{"compound": "Ca2SbH", "space_group": "P4/nmm", "method": "r²SCAN", "incompressibility [GPa]": 45}
{"compound": "K2Li2HfS4", "space_group": "C2/m", "system": "+1.12% shear strain between [010] and [001]", "method": "PBEsol", "energy difference ΔE with respect to the unstrained lattice [meV/atom]": 0.126, "shear stress σs [GPa]": 0.174}
{"compound": "Mn3Ga2Si", "space_group": "Cmmm", "method": "PBEsol", "remark": "without LO-TO splitting", "maximum zone-center phonon frequency (no LO-TO splitting) [cm^-1]": 327}
{"compound": "Pt4NiAg", "space_group": "P4/mmm", "system": "AFM, alternating (001) planes", "method": "PBEsol", "DOS within ~0.4 eV of EF [states/eV per atom]": 1.206, "maximum atom-resolved spin moment [Bohr magnetons]": 0.680, "E − E(FM start) [meV per Ni atom]": -3.69}
{"compound": "Ba2LaTaO6", "space_group": "R-3", "system": "uniaxial strain ε = -0.75% along [1-100]", "method": "GW (G₀W₀@PBE)", "theoretical smallest direct gap [eV]": 5.096}
{"compound": "C18H10S4", "space_group": "P-1", "system": "8 GPa", "method": "GW (G₀W₀@r2SCAN)", "theoretical VBM–CBM gap [eV]": 1.19}
{"compound": "MgZr4N5", "space_group": "Immm", "method": "vdW-DF-C09", "theoretical VBM–CBM gap [eV]": 0.00}
{"compound": "C12H4F4Cl2Se2", "space_group": "P-1", "method": "DSH", "theoretical smallest direct gap [eV]": 4.023}
{"compound": "SrMn2O8", "space_group": "P-3m1", "method": "DD-RSH-CAM", "theoretical smallest direct gap [eV]": 4.871}
{"compound": "La2YSbAs", "space_group": "Pmc21", "method": "PET-MAD-S 1.6 (machine-learned potential)", "min. optical phonon freq. at Γ (imag. as negative) [cm^-1]": 67.07}
{"compound": "HfAl3C2N2", "space_group": "C2/m", "method": "PET-OMat-S (machine-learned potential)", "G_Hill [GPa]": 102.0, "Young's modulus (Voigt–Reuss–Hill average) [GPa]": 261.3, "isotropic Poisson ratio (VRH)": 0.281, "aggregate compressional wave velocity VP [km s⁻¹]": 7.337, "transverse wave speed cT in a polycrystalline solid [km s⁻¹]": 4.050, "Debye characteristic temperature from elastic data [K]": 615.6}
{"compound": "NiPt3", "space_group": "P4/mmm", "method": "WC", "remark": "not the ground state", "ΔHf [eV per atom]": -0.04}